the aqueous cleavage of the Si-N bond of Si(NHSiH3)2(NH2)-NHSiH3 (a cluster model of silicon nitride) by HF2⁻ with NH4⁺, 3 further explicit waters, etchant at 1 mol/L, its parts already together, associative path
functional: ωB97M-V/SMD//B3LYP-D4
remark: this method missed its lab check
G(INT3, adduct) − G(separated reactants) at 25 °C: -3.7 kJ mol⁻¹
Gibbs free energy change at 25 °C on going from the separated reactants to transition state 4 (breaking of the Si-N bond): 4.6 kJ mol⁻¹
free energy of the product complex with respect to the isolated reactants at 25 °C: -48.8 kJ mol⁻¹

N adatom on hydroxylated monoclinic ZrO2(001) with 7.5 bridging OH per nm², 0.93/nm² coverage
functional: HSE06-D3//r2SCAN+rVV10
remark: not checked against measurements; a bond of the surface opens
E_ads (negative for stable adsorption): -1.72 eV
adsorption energy per half N2 molecule consumed, free N2 as reference: 3.19 eV

wurtzite GaN (P6_3mc), pair made of B at the Ga position and Fe at the Ga position, charge -1, spin 2, about C1 symmetry, nucleus: Fe with 4 N at 2.04 to 2.08 Å, part of the defect and with the most spin
functional: r2SCAN on HSE06 geometries
remark: transition-metal guests' couplings missed their lab check; the orbital term is left out, and may be large
⁵⁷Fe Fermi contact coupling: -10.6 MHz
iron-57 axial hyperfine constant (A∥ − A_iso)/2: -4.56 MHz

α-cristobalite SiO2(101) surface with 4.9 single silanol groups per nm², band of the Si-O stretch of OH bonded to Si (mixed with the bend of OH bonded to Si; motion of the slab's own bonds; 7 modes per cell) at the reacting site before the step O-SiMe3* + WF6 → O-WF5* + SiMe3F (earlier: SiMe3(NMe2) binds at O-H and loses NMe2 as HNMe2), in-plane cell area of 1.6 nm²
functional: r2SCAN+rVV10
remark: such values missed their lab check in r2SCAN+rVV10
ω_harm (intensity-weighted mean): 919 1/cm
ν̃_harm with H replaced by ²H: 904 1/cm

monoclinic HfO2, pair made of F at the O position and Lu at the Hf position, ground-state configuration in each charge state
functional: DD-r2SCAN
remark: the supercell may bias an open shell's anisotropy; not checked against measurements
sensitivity of the defect formation energy to biaxial tensile strain in the (001) plane, charge state +1, electron chemical potential at the VBM: -86 meV/%
dE_f/dε (uniaxial stress ∥ [100], tensile ε > 0, q = +1, EF = E_VBM): -10 meV/%

substrate-free Hf0.5Zr0.5O2 film 6 cation layers thick, cut parallel to the (001) plane of the monoclinic P21/c crystal, Hf and Zr in alternate planes, 2×1 cell, bare, doped with 1 La for Hf and 1 F for O per 53 Å² cell, dopants in the second cation layer at the face with the lower vacuum level before doping
functional: LDA on r2SCAN+rVV10 geometries
remark: the same calculation in r2SCAN+rVV10 missed its lab check
energy of segregation from the slab's innermost layers (negative when energetically favourable): -0.430 eV per La

alpha-Al2O3, pair made of Ca at the Al position and Zr at the Al position, charge +2, spin 1, about C1 symmetry, nucleus: Zr with 6 O at 2.00 to 2.10 Å, part of the defect, 5.35 Å from the atom with the most spin
functional: HSE06
⁹¹Zr quadrupole coupling constant CQ: -27.6 MHz
quadrupolar asymmetry parameter ηQ: 0.07
integrated spin magnetization in the atom's Voronoi volume: 0.000 electrons

the aqueous conversion of [Fe(CN)2(H2O)4]⁺ (octahedral, doublet, ligand bound by 2 C) to [Fe(CN)2(H2O)4]⁺ (octahedral, sextet, ligand bound by 2 C), ligand, in any protonation state: cyanide
functional: LC-ωPBE-D3(BJ)/SMD//B3LYP-D4 with no outer waters
remark: not checked against measurements
standard Gibbs energy change at 25 °C: 15.5 kJ mol⁻¹

the gas-phase oxidative addition Rh(MeCp) + HBr → RhH(MeCp)Br
functional: r2SCAN-D4//ωB97X-D3(BJ)
remark: the same calculation in ωB97M-V missed its lab check on transition metals' reaction enthalpies
enthalpy change of the reaction at 298 K: -264.0 kJ mol⁻¹

amorphous indium gallium zinc oxide with an atomic ratio of In:Ga:Zn = 2:1:3, O atom (neighbours Ga at 1.88 Å (which has 5 O), Zn at 2.02 Å (5 O), In at 2.21 Å (6 O), In at 2.38 Å (4 O); 3.44 Å from the defect) at an O vacancy (charge 0; the missing O was bonded to 1 In, 1 Ga and 2 Zn; nearest metals Zn at 1.7 Å, In at 1.7 Å, Ga at 2.0 Å, Zn at 2.4 Å and Zn at 3.5 Å)
functional: LAK with a full core hole on r2SCAN geometries
remark: such values missed their lab check; a learned potential made the glass; it may ionize in a larger cell; includes a lasting rearrangement of the glass
defect-induced shift of the same atom's O K-edge onset: -0.48 eV
centre-of-gravity shift of the O K-edge absorption spectrum with respect to the same atom in the defect-free cell: -0.05 eV

reaction Rh(EtCp)(chd)* + H* → Rh(chd)* + EtCpH* on Rh(211) precovered with 11.2 H per nm², 1.78 nm² cell, EtCpH: 1-ethylcyclopentadiene, chd: 1,3-cyclohexadiene
functional: rev-vdW-DF2
remark: this method missed its lab check on clean surfaces' barriers; an earlier saddle may be higher
activation barrier from reactants adsorbed at infinite separation: 0.76 eV

A-La2O3, Ge at the La position, total magnetization (μB): 1 for q = 0, 0 for q = -1, metastable minimum for q = -1
functional: r2SCAN
remark: one charge is never the lowest (negative U); the host also self-traps holes; such energies were too low in their lab check
vertical optical emission energy, defect to valence band, charge -1 before capture: 0.64 eV
optical ionization energy (vertical) for hole detrapping from charge 0: 3.78 eV

H_i in the interfacial region of GeO2 on Ge(001), amorphous GeO2 layer, 0.3 Å away from interface 1, bonded to 1 oxygen when the charge is +1 and to 1 germanium when it is -1
functional: HSE06
remark: one site in one model
total spin magnetisation in charge state +1: 0.00 μ_B
shortest bond length of the H atom, to O, charge state +1: 0.985 Å
Q(H) from IAO analysis, charge state +1: 0.40 e

amorphous In-Ga oxide (In:Ga = 1:1), Ga atom (bonded to 6 O; 3.74 Å from the defect) at an O vacancy with one H 3.2 Å away (charge -1; as H on metal; the missing O was bonded to 3 In and 1 Ga; the metals nearest to the vacant site are Ga at 1.7 Å, In at 1.8 Å, In at 2.5 Å, Ga at 3.6 Å and Ga at 3.7 Å)
functional: HSE06 on r2SCAN geometries
remark: such values missed their lab check; a learned potential made the glass; metals trap two of the electrons, and in HSE06 such forms are almost never as stable as charge +1
C_Q(⁷¹Ga): -15.2 MHz

amorphous indium-zinc oxide (1:2 In:Zn), O atom (bonded to 2 In and 2 Zn; 3.01 Å from the defect) at an O vacancy holding one H (charge +1; as H on metal; the missing O was bonded to 3 Zn; nearest metals Zn at 1.7 Å, Zn at 1.8 Å, Zn at 2.7 Å, Zn at 2.9 Å and Zn at 3.2 Å)
functional: HSE06 on r2SCAN geometries
remark: such values missed their lab check; a learned potential made the glass
¹⁷O NMR quadrupolar coupling parameter C_Q: 2.41 MHz

tetragonal ordered Mg0.5Zn0.5Se (P-4m2), Er at the Mg position, atomically ordered alloy, each species in equilibrium with its pure elemental phase
functional: r2SCAN+rVV10 with HSE06 band edges
remark: the guest's 4f shell is frozen; not checked against measurements
formation energy with the Fermi level at midgap: -0.86 eV
favoured charge state with the Fermi energy at the middle of the band gap: 1 e

ordered Hf0.5Zr0.5O2 (Pc), pair made of Ga at the Hf position and Ga at the Hf position, polar orthorhombic phase, Hf and Zr in alternate (001) planes, charge -1, spin 1/2, about C1 symmetry, nucleus: O with 1 Hf at 2.04 Å, 1 Ga at 2.16 Å, 1 Zr at 2.16 Å and 1 O at 2.27 Å, 2.27 Å from the atom with the most spin
functional: r2SCAN on HSE06 geometries
remark: this charge is never the stable one; in a test radical the isotropic part was over 25% off the all-electron value
a_iso(¹⁷O): -74.8 MHz
electron–nuclear dipolar coupling constant T for ¹⁷O (A∥ = A_iso + 2T): -45.3 MHz

amorphous indium gallium zinc oxide with an atomic ratio of In:Ga:Zn = 2:1:2, Ga atom (bonded to 4 O; to 5 O without the defect; 2.88 Å from the defect) at an O vacancy holding two H (charge +2; as one H on metal and a hydroxyl; the missing O was bonded to 3 In and 1 Zn; nearest metals Zn at 1.9 Å, In at 2.1 Å, In at 2.2 Å, Ga at 3.7 Å and In at 3.8 Å)
functional: HSE06 on r2SCAN geometries
remark: such values missed their lab check; a learned potential made the glass
C_Q(⁷¹Ga): 22.9 MHz

originally adsorbate-free Ge(100) with buckled dimer rows in p(2×2) order, with 12.5 S nm⁻² added by adsorption, reaction H2S(g) → S(surface) + H2(g), surface area of 1.28 nm² per cell
functional: (RPA+rSE)@PBEsol//r2SCAN+rVV10
remark: r2SCAN+rVV10 missed its lab check on metals; a rebuilt layer, which a real surface needn't reach
mean energy change of the reaction on going from zero to this coverage: -0.82 eV

amorphous indium gallium zinc oxide with an atomic ratio of In:Ga:Zn = 1:2:1, O atom (bonded to 2 In and 2 Zn; 3.32 Å from the defect) at an O vacancy (charge 0; the missing O was bonded to 1 In and 2 Ga; nearest metals Ga at 1.5 Å, Ga at 1.8 Å, In at 2.9 Å, In at 2.9 Å and Zn at 3.2 Å)
functional: r2SCAN
remark: such values missed their lab check; a learned potential made the glass
¹⁷O NMR quadrupolar coupling parameter C_Q: -2.13 MHz
ηQ: 0.24

W at the Σ7(321)[-111] symmetric tilt GB in fcc Ir, substitutional solute on the Ir site, 1.21 atoms nm⁻²
functional: PBEsol+SOC + Landauer transport
remark: the same calculation in r2SCAN missed its lab check on pure metals' clean boundaries; the solute hardly binds there; the solute's site lies off the boundary plane; may not be converged
increase in resistance-area product over the clean boundary: 0.069 fΩ m²
resistance-area product: 0.812 fΩ m²
mean electron reflectivity: 60.8 %
Landauer conductance per unit area: 0.7490 ×10¹⁵ S/m²

HCl/Si(111)-(2×2) (adatoms plus rest atoms) at 7.8 HCl nm⁻², from the clean surface, surface area of 1.53 nm² per cell
functional: r2SCAN+rVV10
remark: a rebuilt layer, which a real surface needn't reach
q_H from Bader charge analysis, averaged over added H with 1 Si in the first coordination shell: -0.65 e
average H–Si bond length of added H bonded to 1 Si: 1.484 Å

La-doped HfO2/SiO2/Si(001), added O atom (bonded to 1 H at 0.96 Å and 1 Si at 1.63 Å with an angle of 123°; 0.9 Å into the amorphous SiO2 from the Si/SiO2 interface at the channel's lower face) at a Si dangling bond (backed by two Si and one O) with added OH (charge 0; 0.7 Å into the amorphous SiO2 from the Si/SiO2 interface at the channel's lower face) in a stack
functional: r2SCAN ΔSCF on HSE06 geometries
remark: atoms' shifts narrowly missed their lab check; one small model of the interface
O 1s XPS peak shift on the binding-energy scale, measured from the mean position inside the defect-free amorphous SiO2 covering the top of the channel: -0.53 eV

glassy Ta2O5, reaction Ta-O + HCl → Ta-Cl + H-O of one molecule with one Ta-O bond, local geometry of one site selected for a low transition state: Ta–O 1.89 Å, Ta–O–Ta 160°, 5 O nearest neighbours at the attacked Ta, 2 Ta at the leaving O
functional: r2SCAN+rVV10
remark: a learned potential made the glass; the attacked bond doesn't fully break; a higher saddle may lie on the way
computed band gap Eg at Γ for the transition structure: 3.52 eV

amorphous indium gallium zinc oxide with an atomic ratio of In:Ga:Zn = 1:4:1, O atom (bonded to 1 In and 2 Ga; 3.48 Å from the defect) at an O vacancy holding one H (charge +1; as H on metal; the missing O was bonded to 1 In and 2 Ga; nearest metals Ga at 2.0 Å, In at 2.1 Å, Ga at 2.2 Å, Ga at 3.1 Å and In at 3.6 Å)
functional: r2SCAN
remark: such values missed their lab check; a learned potential made the glass
¹⁷O NMR quadrupolar coupling parameter C_Q: 5.28 MHz
ηQ: 0.66

the reaction SiCH3* → CH3* + Si* on Si/Ti-terminated Ti5Si3(0001)
functional: rev-vdW-DF2
remark: this method missed its lab check; the program warned about an electronic state; the barrier may be too low, as DFT didn't follow the whole path
ETS − EIS, with the adsorbed reactant as initial state: 1.09 eV

reaction Cu(Me-amd)* → Cu(CH3NC(CH3)NCH2)* + H* on Al-terminated θ-CuAl2(001) precovered with 16.4 H per nm², 1.46 nm² cell, Me-amd: N,N'-dimethylacetamidinate
functional: RPBE//rev-vdW-DF2
remark: the barrier may be too high, as the path starts above the reactants' lowest state; the surface itself rearranges; the layer rearranges into a higher form than its reference, and a lower one may exist; the search may have missed a lower arrangement of the layer; may include a further rebuilding of the surface
transition-state energy referenced to the vapour-phase reactant: -0.51 eV
difference in gas-referenced transition-state energy between the covered and clean surfaces (covered − clean): 1.60 eV

tetragonal Bi2O2Se (I4/mmm), cleavage along the (101) plane, anti-ThCr2Si2-type structure, cut between atomic planes 1.10 Å apart, with Bi outermost on both sides
functional: HSE06 on r2SCAN geometries
remark: not checked against measurements
relaxed work of separation W_sep in the 1×1 surface cell (both surfaces combined): 0.772 J/m^2

H3PO4 attack on a GeH2(OH)-SeGeH3 cluster representing GeSe with Ge–Se bond rupture in aqueous medium, 3 additional explicit water molecules, 1 M etchant, direct pathway without adduct formation
functional: PBE0-D3(BJ)/SMD//B3LYP-D4
remark: this method missed its lab check
G_rel of the reactant complex (RC) at 25 °C, with the infinitely separated reactants set to zero: 7.6 kJ mol⁻¹
free energy of the product complex with respect to the isolated reactants at 25 °C: 43.4 kJ mol⁻¹

insertion reaction Ti(CH3)Cl3 + SiCl2 → Ti(SiCl3)(CH3)Cl2 in the gas phase
functional: r2SCAN-D4//ωB97X-D3(BJ)
remark: the same calculation in ωB97M-V missed its lab check on transition metals' reaction enthalpies
enthalpy change of the reaction at 298 K: -59.2 kJ mol⁻¹

cubic GaP (F-43m), interstitial Cu at the (110) antiphase boundary, boundary laterally shifted from the ideal geometry, q = +1, referenced to the defect's lowest-energy bulk site
functional: r2SCAN (VASP)
remark: not checked against measurements
site energy at 0.0 Å from the fault center with 4 P and 2 Ga neighbors: 0.378 eV
site energy at 0.6 Å from the fault center with 2 P and 5 Ga neighbors: 0.194 eV
site energy at 1.6 Å from the fault center with 3 P and 3 Ga neighbors: -0.011 eV
site energy at 2.9 Å from the fault center with 3 P and 3 Ga neighbors: 0.179 eV
site energy at 3.0 Å from the fault center with 4 P neighbors: 0.074 eV
site energy at 4.9 Å from the fault center with 4 P neighbors: -0.022 eV

monoclinic Ga2O3, pair made of N at the O position and Zn at the Ga position, charge +3, spin 1/2, on the Ga site with 4 O at a mean 1.84 Å and the O site with 3 Ga at a mean 1.91 Å, about Cs symmetry, nucleus: Ga with 4 O at 1.78 to 1.97 Å, 2.64 Å from the atom with the most spin, mean of 2 alike
functional: DD-PBE0 on HSE06 geometries
remark: the isotropic part lacks core polarization
A_iso(⁶⁹Ga): 78.3 MHz
anisotropic part (A∥ − a_iso)/2 of the ⁶⁹Ga hyperfine interaction: 5.90 MHz